Computed values

With HISS, we obtain for amorphous InGaZnO₄ with an O vacancy, quenched at a rate of 270 K/ps (sample #1 (168 atoms), Fermi level at the CBM, relative to ½O₂) (remark: a learned potential made the glass; not checked against measurements) a formation energy at the most stable site (charge 0) of 2.97 eV.